DFT results

r²SCAN+rVV10 run on amorphous GaInTe (atomic ratio Ga:In:Te = 20:20:60) (remark: a learned potential made the glass) finished: density = 5.559 g/cc, Young modulus = 28.8 GPa, mean coordination number (MCN) = 3.30, average bond length = 2.775 Å, ΔE_form = -0.311 eV per atom
r²SCAN run on amorphous Fe–W–B (71 at.% Fe, 15 at.% W and 14 at.% B) (remark: a learned potential made the glass) finished: density = 9.820 g/cc, mean coordination number (MCN) = 12.3, average bond length = 2.551 Å, ΔE_form = 0.158 eV per atom
r²SCAN+rVV10 run on amorphous hafnium zirconium germanium oxide (Zr/(Hf+Zr+Ge) = 0.42, Ge/(Hf+Zr+Ge) = 0.08) (remark: a learned potential made the glass) finished: density = 7.353 g/cc, Young modulus = 142 GPa, cation coordination number (mean) = 6.32, average bond length = 2.099 Å, ΔE_form = -3.53 eV per atom
r²SCAN+rVV10 run on amorphous zirconium titanium hafnium oxide (Ti/(Zr+Ti+Hf) = 0.19, Hf/(Zr+Ti+Hf) = 0.15) (remark: a learned potential made the glass) finished: density = 5.901 g/cc, Young modulus = 147 GPa, cation coordination number (mean) = 6.46, average bond length = 2.102 Å, ΔE_form = -3.61 eV per atom